With SevenNet-0 (machine-learned potential), we obtain for Sr2HfTiO6 [Fm-3m, No. 225] a shear modulus (VRH average) of 94.21 GPa, a Young's modulus (Voigt–Reuss–Hill average) of 238.2 GPa, a ν (Hill average) of 0.265, a polycrystalline P-wave velocity of 6.851 km s⁻¹, a transverse wave speed c_T in a polycrystalline solid of 3.877 km s⁻¹ and a Debye temperature from elastic constants of 543.4 K.

Calculations on SnSi [Imm2, No. 44] with PBEsol yield a shear modulus (VRH average) of 27.97 GPa and a Young's modulus (Voigt–Reuss–Hill average) of 71.00 GPa.

With PET-MAD-S 1.6 (machine-learned potential), we obtain for CsPbCl2F [Cmmm] a shear modulus (VRH average) of 11.65 GPa, a Young's modulus (Voigt–Reuss–Hill average) of 29.92 GPa, a frequency of the highest optical mode at Γ in the computed cell of 386.7 1/cm, a ν (Hill average) of 0.284, a polycrystalline P-wave velocity of 2.904 km s⁻¹ and a transverse wave speed c_T in a polycrystalline solid of 1.595 km s⁻¹.

With MACE-MPA-0 (machine-learned potential), we obtain for LaYTaNbO8 [C2] a shear modulus (VRH average) of 55.10 GPa, a Young's modulus (Voigt–Reuss–Hill average) of 144.6 GPa, a frequency of the highest optical mode at Γ in the computed cell of 768.3 1/cm and a mixing enthalpy with respect to C2 LaYNb2O8 and C2 LaYTa2O8 of 0.322 meV/atom.

Calculations on Ti2Co3Ga [P63/mmc, No. 194] with SevenNet-0 (machine-learned potential) yield a shear modulus (VRH average) of 41.64 GPa, a Young's modulus (Voigt–Reuss–Hill average) of 116.3 GPa, a C11 of 270.4 GPa, a C12 of 147.4 GPa, a C13 of 142.8 GPa and a C33 of 277.0 GPa.

Calculations on W3Ta2MoB2P2 [Pm, No. 6] with PET-OMAD-S (machine-learned potential) (remark: doubtful: it relaxed to a cell whose proportions differ from the given one's by over 8%) yield a shear modulus (VRH average) of 102.5 GPa, a Young's modulus (Voigt–Reuss–Hill average) of 272.0 GPa, a frequency of the highest optical mode at Γ in the computed cell of 588.9 1/cm and a mixing enthalpy with respect to Amm2 W3Mo3B2P2 and Amm2 W3Ta3B2P2 of -1.733 meV/atom.

Calculations on Fe4Co3NiAl8 [Pm-3m] with EAM (force field) yield a shear modulus (VRH average) of 38.56 GPa, a Young's modulus (Voigt–Reuss–Hill average) of 104.0 GPa, a frequency of the highest optical mode at Γ in the computed cell of 343.6 1/cm, a mixing enthalpy with respect to Fm-3m FeNiAl2 and Fm-3m FeCoAl2 of 0.111 meV/atom, a ν (Hill average) of 0.349 and a polycrystalline P-wave velocity of 5.599 km s⁻¹.

Calculations on Y3LuNi4Sb4 [P-43m, No. 215] with PBEsol yield a shear modulus (VRH average) of 63.74 GPa, a Young's modulus (Voigt–Reuss–Hill average) of 158.5 GPa, a frequency of the highest optical mode at Γ in the computed cell of 212.0 1/cm, a mixing enthalpy with respect to F-43m LuNiSb and F-43m YNiSb of 1.838 meV/atom, a ν (Hill average) of 0.243 and a polycrystalline P-wave velocity of 4.871 km s⁻¹.